Calculated properties

Q: What does HSE06 hybrid DFT give for V_Al-Ge_Al in α-alumina (space group No. 167) (charge 0, spin 1, about C1 symmetry, nucleus: Al with 6 O at 1.79 to 2.04 Å, 1.94 Å from the atom with the most spin, mean of 2 alike) (remark: the ground state is unsure; the isotropic part lacks core polarization)?
A: The ²⁷Al isotropic hyperfine coupling constant is -7.96 MHz and the ²⁷Al anisotropic hyperfine constant b (A∥ = a + 2b) is 0.68 MHz.

Q: What does PBEsol on HSE06 geometries give for C_Al in wurtzite aluminum nitride (charge -2, spin 1/2, about Cs symmetry, nucleus: Al with 4 N at 1.83 to 1.91 Å, 4.39 Å from the atom with the most spin) (remark: this charge is never the stable one; the isotropic part lacks core polarization)?
A: The ²⁷Al isotropic hyperfine coupling constant is 8.90 MHz and the ²⁷Al anisotropic hyperfine constant b (A∥ = a + 2b) is 0.76 MHz.